Relaxed structures from a DFT study of C on Si's site near the interface of SiO2 on the polar faces of 4H-SiC

They can include metastable forms and reference structures, such as a clean host or a free molecule. Learned potentials proposed many of the starting structures, and made any amorphous part.

A periodic cell (C92H8O63Si119, charge -1, net moment 1 μB), relaxed in HSE06:
282
Lattice="11.0972 0 0 -0.4268 11.089 0 -0.8096 0.6209 25.9901" pbc="T T T"
C 4.134 4.628 0.47
C 5.02 1.617 0.644
C 3.213 7.601 0.642
C 1.941 2.374 0.738
C 10.001 3.025 0.651
C 1.019 5.304 0.721
C 6.224 6.865 0.7
C 10.932 0.097 0.773
C 7.077 3.859 0.786
C 9.233 6.063 0.778
C 0.239 8.289 0.818
C 8.337 9.049 0.764
C 5.368 9.783 0.828
C 2.382 10.589 0.785
C 7.934 0.884 1.063
Si 3.695 2.887 1.199
Si 2.809 5.836 1.166
Si 0.624 3.56 1.317
Si 5.794 5.12 1.282
Si 4.916 8.059 1.346
Si 1.957 8.824 1.341
Si 1.522 0.663 1.398
Si 9.659 1.339 1.41
Si 6.65 2.143 1.381
Si 8.778 4.305 1.35
Si -0.177 6.582 1.434
Si 7.916 7.322 1.352
Si 10.046 9.501 1.408
Si 7.058 10.246 1.437
Si 4.101 11.033 1.375
C 3.66 2.884 3.143
C 2.788 5.821 3.121
C 0.639 3.591 3.215
C 8.776 4.336 3.235
C 5.765 5.099 3.189
C 7.915 7.3 3.24
C 4.912 8.046 3.234
C 1.946 8.798 3.235
C 1.509 0.662 3.273
C 9.64 1.376 3.291
C 6.623 2.138 3.27
C -0.191 6.561 3.286
C 10.044 9.513 3.281
C 7.055 10.244 3.309
C 4.081 11.023 3.257
Si 5.34 3.377 3.843
Si 2.367 4.104 3.792
Si 7.477 5.573 3.842
Si 4.479 6.319 3.825
Si 1.533 7.059 3.84
Si 6.205 0.409 3.896
Si 3.226 1.168 3.855
Si 0.236 1.883 3.901
Si 8.338 2.614 3.876
Si 10.476 4.828 3.87
Si 9.615 7.792 3.894
Si 6.618 8.523 3.886
Si 3.645 9.291 3.872
Si 0.66 10.017 3.887
Si 8.763 10.74 3.909
C 5.333 3.371 5.744
C 2.361 4.107 5.713
C 7.468 5.577 5.738
C 4.475 6.325 5.729
C 1.518 7.06 5.739
C 6.192 0.404 5.777
C 3.212 1.161 5.758
C 0.222 1.886 5.781
C 8.324 2.617 5.761
C 10.466 4.835 5.753
C 9.606 7.794 5.774
C 6.61 8.533 5.77
C 3.635 9.29 5.767
C 0.649 10.017 5.779
C 8.752 10.746 5.787
Si 1.505 0.659 6.396
Si 9.602 1.385 6.383
Si 6.608 2.128 6.377
Si 3.633 2.882 6.38
Si 0.66 3.615 6.367
Si 8.751 4.345 6.364
Si 5.752 5.097 6.359
Si 2.782 5.826 6.372
Si -0.194 6.564 6.362
Si 7.888 7.304 6.372
Si 4.903 8.046 6.385
Si 1.932 8.784 6.389
Si 10.035 9.52 6.4
Si 7.038 10.26 6.402
Si 4.059 11.014 6.398
C 0.657 3.62 8.246
C 8.743 4.348 8.242
C 5.74 5.103 8.242
C -0.199 6.571 8.238
C 7.876 7.318 8.244
C 1.492 0.661 8.285
C 9.588 1.382 8.252
C 6.593 2.119 8.258
C 3.628 2.877 8.279
C 2.772 5.829 8.271
C 4.896 8.052 8.276
C 1.92 8.785 8.278
C 10.022 9.523 8.281
C 7.025 10.267 8.29
C 4.047 11.011 8.291
Si 10.05 3.097 8.84
Si 7.002 3.848 8.836
Si 9.176 6.103 8.824
Si 7.882 0.907 8.914
Si 4.893 1.642 8.942
Si 1.922 2.395 8.913
Si 4.045 4.599 8.916
Si 1.065 5.339 8.903
Si 6.175 6.819 8.895
Si 3.198 7.553 8.919
Si 0.209 8.29 8.898
Si 8.304 9.035 8.906
Si 5.317 9.773 8.932
Si 2.345 10.513 8.915
Si -0.655 11.257 8.9
C 10.05 3.087 10.696
C 6.982 3.837 10.685
C 9.165 6.113 10.669
C 7.872 0.913 10.819
C 1.91 2.408 10.81
C 4.04 4.601 10.822
C 1.056 5.342 10.808
C 6.166 6.819 10.789
C 3.193 7.558 10.82
C 0.194 8.289 10.785
C 8.287 9.038 10.798
C 5.306 9.774 10.837
C 2.334 10.517 10.8
C -0.67 11.266 10.783
C 4.88 1.641 10.871
Si 8.732 4.346 11.089
Si 1.472 0.673 11.384
Si 9.579 1.415 11.439
Si 0.603 3.622 11.433
Si 5.771 5.082 11.396
Si -0.258 6.556 11.397
Si 7.882 7.29 11.391
Si 1.898 8.792 11.416
Si 10.005 9.535 11.385
Si 6.604 2.152 11.46
Si 3.599 2.893 11.499
Si 2.767 5.837 11.458
Si 4.897 8.047 11.476
Si 7.012 10.277 11.455
Si 4.023 10.992 11.502
C 8.728 4.333 12.81
C 1.463 0.682 13.223
C 9.995 9.55 13.245
C 5.811 5.068 13.275
C -0.296 6.53 13.296
C 7.89 7.261 13.282
C 1.868 8.794 13.286
C 6.998 10.281 13.348
C 9.56 1.442 13.392
C 6.613 2.167 13.391
C 0.552 3.633 13.359
C 2.78 5.854 13.364
C 4.904 8.04 13.415
C 4.011 10.977 13.437
C 3.57 2.915 13.456
Si 10.187 4.785 13.832
Si 7.631 5.426 13.795
Si 0.594 10.052 13.837
Si 0.195 1.888 13.924
Si 8.35 2.872 13.869
Si 1.411 7.07 13.893
Si 9.581 7.813 13.854
Si 8.716 10.767 13.934
Si 6.155 0.436 14.038
Si 3.131 1.144 13.967
Si 5.339 3.401 13.967
Si 2.226 4.187 14.025
Si 4.555 6.281 13.953
Si 6.646 8.518 13.959
Si 3.54 9.205 14.054
C 8.722 4.39 15.128
H 1.24 7.15 15.337
O 9.502 7.945 15.482
O 0.586 10.253 15.457
O 2.865 1.041 15.586
O 0.35 1.734 15.555
O 5.503 3.588 15.597
O 1.938 4.473 15.629
O 4.823 6.116 15.579
O 6.949 8.543 15.583
O 8.704 10.492 15.56
O 6.054 0.519 15.664
O 3.319 8.912 15.662
Si 1.381 0.607 16.131
Si 8.433 8.989 16.14
H 8.717 4.413 16.214
Si 5.155 4.846 16.555
O 2.443 6.716 17.047
Si 2.36 5.113 17.067
Si 2.903 8.273 17.123
Si 6.144 0.73 17.274
O 3.816 4.503 17.377
O 7.396 1.72 17.545
O 1.324 0.463 17.711
O 6.2 5.13 17.747
O 8.622 8.914 17.711
O 1.621 9.018 17.776
O 4.832 1.406 17.938
O 5.958 10.361 17.924
O 4.218 8.358 18.038
O 9.849 1.451 18.248
O 1.451 4.601 18.298
H -0.419 1.756 18.619
Si 8.472 2.166 18.651
O 8.671 3.788 18.662
Si 1.243 10.303 18.706
O 8.775 6.528 18.844
Si 5.381 9.148 18.847
Si 8.204 8.044 19.005
O 6.595 8.088 19.102
O 2.878 2.594 19.301
Si 5.759 4.909 19.343
Si 4.421 2.075 19.375
O 2.551 10.671 19.493
O 5.354 3.377 19.593
Si 1.848 3.76 19.639
Si 8.576 5.11 19.606
O -0.081 10.12 19.621
H 4.711 5.845 19.735
O 7.947 1.636 20.107
O 0.446 3.131 20.178
O 7.091 5.168 20.238
O 4.847 9.679 20.244
O 8.875 8.742 20.289
O 4.636 1.086 20.61
O 2.433 4.733 20.821
O 9.703 4.961 20.755
Si 9.979 9.799 20.814
Si 3.592 10.631 20.783
Si -0.517 3.738 21.348
O 9.162 11.086 21.403
Si 8.641 1.312 21.525
O 1.156 6.804 21.793
O 9.608 2.572 21.854
O -0.276 9.102 22.003
O 2.936 10.187 22.087
Si 1.74 5.339 22.159
O 0.482 4.339 22.489
O 7.44 1.172 22.646
Si 0.266 7.788 22.722
O 10.045 6.949 23.203
O 2.699 5.478 23.46
O 5.516 1.486 23.837
C 6.887 1.389 23.892
O 9.093 4.559 23.961
O 1.161 8.092 24.037
O 4.37 3.712 24.24
O 2.869 1.592 24.337
O 5.25 6.058 24.315
O 3.932 8.089 24.271
O 6.539 8.669 24.304
O 0.174 11.315 24.334
O 9.836 1.978 24.358
Si 9.687 6.002 24.437
O 8.92 10.298 24.383
O 7.369 2.582 24.471
Si 3.856 5.19 24.565
O 2.611 10.159 24.594
Si 4.322 2.195 24.732
O 6.697 11.384 24.716
Si 8.873 3.198 24.812
Si 5.371 7.612 24.822
Si 2.497 8.59 24.779
Si 7.414 9.923 24.919
Si 1.671 11.381 24.918
Si 9.796 11.597 24.912
O -0.027 5.807 25.287
O 8.53 6.753 25.32
H 1.06 2.964 25.633
H 6.29 4.445 25.683
H -0.604 8.876 25.715
H 4.583 10.445 25.725

A periodic cell (C92H8O63Si119, charge -1, net moment 1 μB), relaxed in HSE06:
282
Lattice="11.0972 0 0 -0.4268 11.089 0 -0.8096 0.6209 25.9901" pbc="T T T"
C 4.047 4.61 0.511
C 4.897 1.623 0.71
C 0.938 5.3 0.73
C 6.129 6.862 0.711
C 3.143 7.623 0.658
C 8.251 9.033 0.729
C 10.818 0.119 0.781
C 7.93 1.067 0.756
C 1.86 2.382 0.785
C 9.987 3.057 0.807
C 7.005 3.891 0.805
C 9.153 6.073 0.811
C 0.157 8.292 0.819
C 5.269 9.811 0.81
C 2.284 10.555 0.783
Si 2.73 5.841 1.167
Si 3.599 2.892 1.266
Si 5.712 5.128 1.306
Si 7.003 10.335 1.271
Si 1.428 0.661 1.397
Si 6.566 2.179 1.386
Si 0.578 3.58 1.398
Si 8.712 4.322 1.403
Si -0.253 6.586 1.442
Si 7.827 7.326 1.362
Si 4.849 8.082 1.353
Si 1.868 8.815 1.365
Si 9.957 9.503 1.391
Si 3.999 11.031 1.398
Si 9.605 1.373 1.511
C 2.731 5.836 3.126
C 3.598 2.897 3.185
C 5.707 5.111 3.206
C 7.854 7.319 3.242
C 4.858 8.068 3.233
C 1.884 8.803 3.248
C 7.012 10.316 3.198
C 1.447 0.667 3.275
C 9.581 1.389 3.345
C 6.571 2.153 3.263
C 0.599 3.609 3.275
C 8.715 4.359 3.273
C -0.243 6.571 3.295
C 9.981 9.522 3.27
C 4.011 11.03 3.268
Si 2.321 4.125 3.831
Si 4.428 6.338 3.83
Si 6.573 8.574 3.841
Si 6.152 0.427 3.874
Si 3.164 1.177 3.872
Si 0.191 1.895 3.929
Si 8.279 2.634 3.9
Si 5.289 3.388 3.858
Si 10.426 4.844 3.898
Si 7.418 5.595 3.861
Si 1.479 7.067 3.853
Si 9.562 7.804 3.892
Si 3.587 9.301 3.88
Si 0.599 10.024 3.89
Si 8.705 10.75 3.904
C 2.332 4.125 5.738
C 7.429 5.595 5.748
C 4.442 6.341 5.731
C 1.484 7.069 5.746
C 6.579 8.564 5.738
C 6.159 0.415 5.76
C 3.173 1.171 5.768
C 0.19 1.896 5.799
C 8.285 2.632 5.775
C 5.301 3.381 5.751
C 10.431 4.849 5.772
C 9.574 7.805 5.771
C 3.597 9.3 5.768
C 0.611 10.027 5.779
C 8.713 10.752 5.781
Si 1.472 0.666 6.406
Si 9.568 1.394 6.385
Si 6.575 2.136 6.381
Si 3.603 2.892 6.391
Si 0.63 3.629 6.381
Si 8.717 4.361 6.374
Si 5.719 5.11 6.364
Si 2.753 5.842 6.385
Si -0.225 6.578 6.37
Si 7.854 7.326 6.362
Si 4.876 8.064 6.374
Si 1.898 8.794 6.391
Si 10.001 9.529 6.399
Si 7.005 10.275 6.398
Si 4.028 11.024 6.395
C 8.728 4.358 8.246
C 5.724 5.111 8.242
C -0.212 6.583 8.241
C 7.86 7.331 8.233
C 1.478 0.669 8.289
C 9.573 1.39 8.251
C 6.577 2.125 8.257
C 3.612 2.886 8.282
C 0.643 3.63 8.252
C 2.759 5.842 8.276
C 4.886 8.062 8.264
C 1.907 8.794 8.275
C 10.01 9.532 8.278
C 7.011 10.278 8.283
C 4.034 11.02 8.286
Si 10.039 3.105 8.842
Si 6.99 3.856 8.834
Si 9.164 6.115 8.822
Si 7.871 0.916 8.912
Si 4.88 1.651 8.943
Si 1.909 2.403 8.917
Si 4.033 4.608 8.918
Si 1.055 5.349 8.906
Si 6.164 6.829 8.888
Si 3.19 7.565 8.918
Si 0.201 8.3 8.901
Si 8.295 9.044 8.899
Si 5.308 9.782 8.923
Si 2.334 10.519 8.912
Si -0.667 11.265 8.9
C 10.059 3.093 10.695
C 6.989 3.842 10.679
C 9.175 6.12 10.665
C 7.88 0.918 10.811
C 1.913 2.413 10.81
C 4.044 4.609 10.818
C 1.065 5.348 10.806
C 6.174 6.825 10.776
C 3.204 7.566 10.817
C 0.208 8.295 10.787
C 8.3 9.042 10.784
C 5.316 9.779 10.82
C 2.339 10.519 10.792
C -0.664 11.273 10.779
C 4.882 1.65 10.865
Si 8.739 4.353 11.083
Si 1.482 0.674 11.377
Si 9.588 1.423 11.437
Si 6.612 2.157 11.449
Si 0.613 3.631 11.437
Si 5.779 5.088 11.385
Si -0.242 6.561 11.395
Si 7.891 7.295 11.379
Si 1.915 8.798 11.426
Si 10.02 9.541 11.378
Si 7.027 10.276 11.436
Si 3.601 2.904 11.5
Si 2.777 5.846 11.458
Si 4.913 8.054 11.467
Si 4.032 10.994 11.482
C 8.751 4.335 12.802
C 1.493 0.678 13.215
C 10.029 9.553 13.234
C 5.833 5.069 13.255
C -0.259 6.531 13.292
C 7.918 7.26 13.263
C 1.91 8.799 13.304
C 7.035 10.273 13.317
C 9.59 1.448 13.395
C 6.634 2.164 13.372
C 0.576 3.643 13.367
C 2.806 5.866 13.357
C 4.944 8.042 13.396
C 4.038 10.976 13.395
C 3.581 2.927 13.453
Si 10.206 4.793 13.829
Si 7.65 5.429 13.781
Si 9.613 7.81 13.822
Si 0.629 10.05 13.844
Si 3.173 1.144 13.941
Si 0.24 1.888 13.902
Si 8.367 2.877 13.862
Si 5.357 3.398 13.944
Si 4.586 6.286 13.939
Si 1.446 7.077 13.911
Si 6.686 8.517 13.95
Si 8.746 10.766 13.915
Si 6.185 0.418 13.984
Si 2.242 4.221 14.056
Si 3.601 9.21 14.059
C 8.737 4.404 15.117
H 1.308 7.167 15.362
O 9.56 7.932 15.442
O 0.465 1.733 15.532
O 0.643 10.242 15.47
O 8.751 10.49 15.536
O 6.072 0.39 15.591
O 2.95 1.012 15.558
O 5.519 3.57 15.56
O 1.926 4.605 15.645
O 4.869 6.118 15.554
O 7.015 8.536 15.571
O 3.501 8.916 15.678
Si 1.488 0.582 16.142
Si 8.507 8.981 16.113
H 8.721 4.45 16.201
Si 5.184 4.829 16.523
H 10.463 1.983 16.778
Si 2.414 5.208 17.105
Si 6.269 0.704 17.171
O 7.427 1.833 17.219
O 2.612 6.824 17.156
Si 3.212 8.351 17.203
O 3.83 4.498 17.31
O 10.05 1.67 17.588
O 1.446 0.504 17.714
O 6.23 5.103 17.697
O 8.819 8.875 17.658
O 4.923 1.167 17.878
O 2.123 9.268 17.932
O 6.331 10.393 17.856
O 4.563 8.432 18.098
Si 8.677 2.197 18.173
O 1.521 4.676 18.343
O 8.767 3.795 18.432
O 8.88 6.421 18.782
Si 5.77 9.225 18.836
Si 1.708 10.585 18.804
Si 8.5 7.977 18.957
O 6.913 8.127 19.17
Si 4.324 1.707 19.345
O 2.925 2.601 19.301
O 5.319 3.147 19.29
Si 5.749 4.66 19.254
O 8.453 1.363 19.526
Si 8.592 4.996 19.5
O 2.913 11.309 19.516
Si 1.861 3.71 19.631
H 4.737 5.608 19.733
O 0.541 10.072 19.811
O 0.447 3.065 20.119
O 7.109 4.948 20.12
O 9.395 8.598 20.134
O 5.444 9.875 20.276
O 5.144 1.282 20.738
O 9.655 4.811 20.705
Si -0.684 9.684 20.757
O 2.397 4.604 20.906
Si 8.868 1.029 21.03
O 9.58 10.992 21.17
Si -0.583 3.564 21.266
Si 5.544 11.136 21.278
O 9.506 2.375 21.683
O 7.071 11.567 21.695
O 1.058 6.616 21.838
O -0.115 8.987 22.109
Si 1.618 5.141 22.205
O 0.348 4.143 22.49
O 4.925 10.55 22.694
Si 0.207 7.587 22.796
O 9.937 6.803 23.229
O 2.515 5.316 23.551
C 5.053 11.105 23.89
O 5.119 1.312 23.977
O 8.764 4.483 24.139
O 1.119 7.833 24.121
O 9.677 2.043 24.344
O 4.269 3.628 24.29
O 5.051 6.002 24.32
O 3.869 8.174 24.296
O 6.55 8.378 24.281
O 2.282 10.099 24.349
O 2.559 1.614 24.44
O 8.678 10.379 24.364
O -0.052 11.282 24.359
Si 9.533 5.893 24.488
O 6.242 10.936 24.509
Si 3.709 5.095 24.614
Si 4.04 2.15 24.834
Si 5.26 7.532 24.832
Si 2.386 8.554 24.799
Si 7.265 9.736 24.872
Si 1.442 11.327 24.929
Si 9.578 11.648 24.902
Si 8.734 3.143 25.073
O -0.167 5.661 25.32
O 7.363 2.222 25.385
O 8.487 6.788 25.364
H 0.976 3.015 25.681
H 6.224 4.484 25.702
H -0.67 8.874 25.715
H 4.38 10.437 25.7

A periodic cell (C92H8O63Si119, charge -2), relaxed in HSE06:
282
Lattice="11.0972 0 0 -0.4268 11.089 0 -0.8096 0.6209 25.9901" pbc="T T T"
C 4.129 4.629 0.485
C 5.021 1.62 0.661
C 9.986 3.023 0.66
C 1.015 5.301 0.735
C 6.218 6.865 0.714
C 3.211 7.605 0.656
C 10.928 0.105 0.797
C 1.937 2.376 0.754
C 7.071 3.853 0.801
C 9.226 6.066 0.793
C 0.234 8.291 0.834
C 8.325 9.067 0.764
C 5.372 9.792 0.843
C 2.38 10.592 0.803
C 7.937 0.892 0.959
Si 3.698 2.881 1.208
Si 2.805 5.837 1.174
Si 0.606 3.552 1.32
Si 5.796 5.113 1.29
Si 1.952 8.829 1.35
Si 1.51 0.664 1.411
Si 9.584 1.324 1.41
Si 6.701 2.094 1.373
Si 8.771 4.3 1.355
Si -0.183 6.583 1.441
Si 7.911 7.34 1.351
Si 4.921 8.072 1.354
Si 10.034 9.51 1.409
Si 7.071 10.326 1.426
Si 4.106 11.039 1.381
C 2.784 5.824 3.133
C 3.656 2.887 3.157
C 0.634 3.592 3.226
C 8.771 4.337 3.247
C 5.761 5.101 3.201
C 7.911 7.304 3.247
C 4.909 8.05 3.245
C 1.942 8.8 3.248
C 1.509 0.665 3.289
C 9.649 1.381 3.311
C 6.612 2.147 3.285
C -0.195 6.562 3.297
C 10.039 9.515 3.291
C 7.051 10.242 3.32
C 4.08 11.025 3.269
Si 5.341 3.374 3.847
Si 2.362 4.104 3.795
Si 7.475 5.574 3.842
Si 4.477 6.322 3.827
Si 1.528 7.061 3.844
Si 6.211 0.415 3.894
Si 3.225 1.17 3.859
Si 0.229 1.883 3.908
Si 8.333 2.607 3.874
Si 10.47 4.826 3.873
Si 9.61 7.797 3.895
Si 6.618 8.533 3.886
Si 3.644 9.296 3.875
Si 0.654 10.021 3.89
Si 8.755 10.75 3.907
C 2.357 4.11 5.723
C 7.464 5.578 5.747
C 4.471 6.328 5.738
C 1.514 7.062 5.749
C 6.189 0.405 5.787
C 3.21 1.163 5.77
C 0.224 1.889 5.797
C 8.321 2.619 5.772
C 5.327 3.375 5.757
C 10.463 4.836 5.763
C 9.603 7.795 5.783
C 6.606 8.532 5.78
C 3.632 9.291 5.776
C 0.646 10.019 5.789
C 8.75 10.747 5.797
Si 1.503 0.662 6.399
Si 9.6 1.387 6.382
Si 6.605 2.13 6.375
Si 3.63 2.885 6.383
Si 0.657 3.617 6.371
Si 8.747 4.345 6.364
Si 5.748 5.099 6.361
Si 2.778 5.827 6.373
Si -0.198 6.565 6.364
Si 7.884 7.305 6.373
Si 4.9 8.048 6.386
Si 1.928 8.787 6.39
Si 10.03 9.522 6.4
Si 7.035 10.261 6.4
Si 4.058 11.016 6.399
C -0.202 6.571 8.246
C 1.49 0.661 8.294
C 9.585 1.383 8.259
C 6.59 2.12 8.265
C 3.623 2.878 8.288
C 0.653 3.622 8.256
C 8.74 4.349 8.251
C 5.737 5.104 8.25
C 2.768 5.83 8.279
C 7.873 7.318 8.251
C 4.893 8.052 8.283
C 1.917 8.786 8.286
C 10.019 9.524 8.289
C 7.022 10.268 8.297
C 4.044 11.011 8.299
Si 10.046 3.098 8.843
Si 6.999 3.849 8.838
Si 9.173 6.104 8.827
Si 7.879 0.908 8.914
Si 4.89 1.643 8.942
Si 1.918 2.395 8.916
Si 4.042 4.6 8.917
Si 1.062 5.339 8.907
Si 6.172 6.821 8.896
Si 3.195 7.553 8.919
Si 0.205 8.291 8.899
Si 8.301 9.036 8.907
Si 5.315 9.774 8.932
Si 2.341 10.514 8.917
Si -0.658 11.258 8.901
C 10.048 3.087 10.703
C 6.979 3.838 10.691
C 9.163 6.113 10.677
C 7.869 0.913 10.824
C 1.906 2.408 10.818
C 4.037 4.602 10.827
C 1.052 5.341 10.818
C 6.163 6.82 10.795
C 3.191 7.557 10.825
C 0.191 8.288 10.79
C 8.284 9.038 10.803
C 5.303 9.774 10.841
C 2.329 10.517 10.806
C -0.674 11.266 10.79
C 4.876 1.642 10.876
Si 8.729 4.347 11.091
Si 1.468 0.673 11.386
Si 9.575 1.415 11.44
Si 0.599 3.62 11.439
Si 5.768 5.083 11.396
Si -0.261 6.556 11.399
Si 7.879 7.29 11.393
Si 1.895 8.79 11.414
Si 10.001 9.534 11.385
Si 6.601 2.152 11.459
Si 3.596 2.895 11.499
Si 2.764 5.836 11.461
Si 4.895 8.047 11.476
Si 7.008 10.277 11.455
Si 4.02 10.991 11.499
C 8.725 4.333 12.814
C 1.457 0.682 13.231
C 9.992 9.548 13.248
C 5.808 5.069 13.277
C -0.299 6.529 13.302
C 7.887 7.261 13.287
C 1.867 8.79 13.284
C 9.556 1.441 13.4
C 6.608 2.166 13.393
C 0.548 3.628 13.374
C 2.777 5.853 13.37
C 4.902 8.04 13.418
C 6.995 10.28 13.351
C 4.006 10.976 13.434
C 3.567 2.916 13.459
Si 10.182 4.785 13.837
Si 7.626 5.426 13.796
Si 0.594 10.044 13.83
Si 0.188 1.882 13.934
Si 8.343 2.873 13.869
Si 1.409 7.069 13.897
Si 9.577 7.813 13.856
Si 8.712 10.765 13.934
Si 6.149 0.435 14.036
Si 3.132 1.145 13.96
Si 5.336 3.402 13.967
Si 2.224 4.188 14.034
Si 4.553 6.282 13.955
Si 6.643 8.518 13.962
Si 3.537 9.204 14.053
C 8.716 4.391 15.131
H 1.239 7.154 15.342
O 9.5 7.948 15.485
O 0.602 10.232 15.451
O 2.87 1.046 15.581
O 0.331 1.698 15.58
O 5.501 3.589 15.596
O 1.931 4.471 15.639
O 4.824 6.118 15.579
O 6.95 8.549 15.587
O 8.707 10.498 15.563
O 6.033 0.512 15.658
O 3.315 8.915 15.66
Si 1.405 0.577 16.128
Si 8.433 8.993 16.145
H 8.703 4.421 16.218
Si 5.153 4.847 16.555
O 2.459 6.714 17.045
Si 2.36 5.111 17.078
Si 2.91 8.274 17.125
Si 6.129 0.748 17.266
H 10.319 1.733 17.383
O 3.815 4.495 17.373
O 7.353 1.781 17.499
O 1.326 0.436 17.699
O 6.196 5.139 17.743
O 8.632 8.926 17.713
O 1.627 9.005 17.784
O 4.81 1.402 17.932
O 5.974 10.386 17.923
O 4.235 8.374 18.023
O 9.873 1.502 18.199
O 1.452 4.609 18.31
Si 8.478 2.191 18.583
O 8.658 3.816 18.614
Si 1.243 10.294 18.716
O 8.778 6.537 18.834
Si 5.393 9.166 18.84
Si 8.212 8.053 19.008
O 6.603 8.102 19.089
O 2.88 2.608 19.301
Si 5.763 4.905 19.341
Si 4.414 2.077 19.374
O 2.562 10.675 19.477
O 5.368 3.368 19.577
Si 8.582 5.115 19.593
O -0.07 10.09 19.63
Si 1.839 3.761 19.658
H 4.71 5.834 19.735
O 8.026 1.601 20.021
O 0.455 3.142 20.208
O 7.096 5.171 20.227
O 4.855 9.69 20.235
O 8.878 8.743 20.294
O 4.633 1.088 20.606
O 9.703 4.957 20.738
O 2.436 4.739 20.834
Si 9.987 9.794 20.83
Si 3.594 10.633 20.778
Si -0.521 3.737 21.358
O 9.174 11.084 21.402
Si 8.645 1.31 21.488
O 9.59 2.576 21.845
O 1.152 6.803 21.803
O -0.283 9.088 22.02
O 2.925 10.168 22.066
Si 1.736 5.338 22.175
O 7.369 1.192 22.508
O 0.469 4.347 22.502
Si 0.26 7.774 22.746
O 10.043 6.928 23.218
O 2.694 5.478 23.473
C 6.86 1.378 23.799
O 5.484 1.495 23.792
O 9.086 4.541 23.978
O 1.163 8.081 24.052
O 7.367 2.578 24.32
O 4.36 3.712 24.256
O 5.238 6.06 24.325
O 3.932 8.1 24.285
O 6.552 8.643 24.317
O 2.869 1.594 24.355
O 9.826 1.969 24.368
O 8.932 10.291 24.413
O 0.171 11.325 24.354
Si 9.681 5.978 24.456
O 6.668 11.323 24.523
Si 3.85 5.187 24.585
O 2.591 10.16 24.59
Si 4.332 2.19 24.748
Si 8.829 3.166 24.819
Si 5.37 7.612 24.838
Si 2.495 8.593 24.796
Si 7.405 9.934 24.911
Si 1.666 11.388 24.938
Si 9.791 11.6 24.942
O -0.025 5.802 25.299
O 8.531 6.743 25.334
H 1.055 2.959 25.649
H 6.29 4.436 25.698
H -0.61 8.879 25.73
H 4.591 10.462 25.739
